DFT results

Crystal  Space group  Method  Remark  Energy of mixing from Fe2B and Co2B in the I4/mcm structure [meV/atom]
orthorhombic Co3FeB2  Fmm2  WC  doubtful: it includes the strain energy of another functional's geometry  1.366